First-principles data

Crystal; Symmetry; Case; Theory; Remark; Result
Sc5Co4Fe; P4/mmm; -; PET-OMat-S (machine-learned potential); -; "C44 45.89 GPa; Voigt-Reuss-Hill Poisson ratio ν_VRH 0.305; speed of sound (longitudinal, polycrystalline) 5.681 km s⁻¹; speed of sound (shear waves, polycrystal) 3.008 km s⁻¹; Debye characteristic temperature from elastic data 404.3 K"
Cs₂CrF₅; P4/mmm; -; HISS; -; conduction-band effective mass 1.28 m₀
KLaO₂; P6₃/mmc; -; r²SCAN; -; conduction-band effective mass 0.99 m₀
ZrNiCdAl; P-6m2; -; r²SCAN; -; V/N 17.2 A^3/atom
SrAg2Se2; I4/mmm; -; PET-OMat-S (machine-learned potential); -; V/N 24.1 A^3/atom
Pd₂Si₃; P6₃/mmc; -; PET-OMat-S (machine-learned potential); -; "Voigt–Reuss–Hill shear modulus 35.01 GPa; VRH Young's modulus 96.52 GPa; C11 165.3 GPa; C12 121.1 GPa; C13 100.5 GPa; C33 222.2 GPa"
CaLiAs; I4/mmm; -; HSE; -; B0 44 GPa
CsCu2BiCl6; R-3; -2% uniaxial strain along [0001]; DFT-LDA; -; "E(ε) − E(0) 0.419 meV per atom; uniaxial stress (+ tensile, − compressive) -0.210 GPa"
Sr₂Au; Pnnm; under biaxial strain of +2.4% in the (010) plane; r²SCAN; -; "average DOS within approximately ±0.2 eV of the Fermi level 0.595 states/eV per atom; E(ε) − E(0) 4.016 meV per atom; half-trace of the in-plane stress tensor (compression negative) 0.565 GPa"
PbSiS₄; I4̄; -; r²SCAN; without LO-TO splitting; ω_max(Γ) 531 cm⁻¹
MgSc₂SiO₆; I4/m; -; HSE; -; formation energy per atom -3.09 eV per atom
RbAg₃Mg₄Sb₄; I4mm; -; PET-OMAD-S (machine-learned potential); -; Debye characteristic temperature from elastic data 166.4 K
A15 Mo₃Ir; -; P = 5 GPa; BEEF-vdW; without LO-TO splitting; ω_max(Γ) 276 cm⁻¹
Li₂CdSnS₄; I4̄2m; -; r²SCAN; -; "length of lattice vector a 5.663 angstrom; cell parameter along the c axis 11.32 angstrom; mass per unit volume 3.415 g/cm³; mean nearest-neighbour distance 2.430 angstrom; shortest center-to-vertex distance in the Li coordination polyhedron 2.425 angstrom; longest Li–X distance (X = first-shell neighbor) 2.425 angstrom"
NiSi; Immm; -; HSE; doubtful: it relaxed to a cell whose proportions differ from the given one's by over 8%; "average DOS within approximately ±0.2 eV of the Fermi level 0.263 states/eV per atom; Fermi velocity averaged over the Fermi surface 7.055 10⁵ m/s"
C2H3HgClN; P21/m; -; rVV10; -; V/N 14.2 A^3/atom
Mg₂Cu₃Sb; P3̄m1; -; r²SCAN; -; V/N 16.2 A^3/atom
CuIn₃P₂Te₂; P4̄m2; -; HSE; -; theoretical band-gap energy 0.83 eV
Y₆Al₂N; Fm3̄m; -; SevenNet-l3i5 (machine-learned potential); -; formation energy per atom -0.65 eV per atom
Cd₂Sc₂O₅; R3m; -; GGA-PBEsol; -; hole effective mass mh* harmonically averaged over directions 0.858 m₀
Cs₂AgAuTe₂; P6̄m2; -1% [0001] uniaxial strain; r²SCAN; -; mean transverse strain ε_trans 0.121 %
TaVNi₆; Cmmm; +2% [100] uniaxial strain; optB88-vdW; -; average DOS within approximately ±0.2 eV of the Fermi level 0.570 states/eV per atom
α-zinc pyrovanadate; C2/c; applied [010]–[100] shear of +2.25%; HISS; -; theoretical band-gap energy 4.68 eV
Bi₄Se₃O₄; Amm2; under biaxial strain of -1.2% in the (010) plane; HSE; -; "longest O–X distance (X = first-shell neighbor) 2.430 angstrom; strain perpendicular to the (010) plane 0.921 %"